Sc₂NbPt₉ (space group P4/mmm), Ni_{Pt} defect (site 2 of 4), 1-in-18 replacement by SOGGA11 -> DOS near EF (about ±0.4 eV) 0.445 states/eV per atom
KFeMo₂O₈ (space group P3̄), V_{Mo}⁰ defect, 36-atom host supercell, chemical potentials taken from the elemental phases by HSE06 hybrid DFT (remark: doubtful: two programs disagree under PBEsol) -> energy of formation 11.58 eV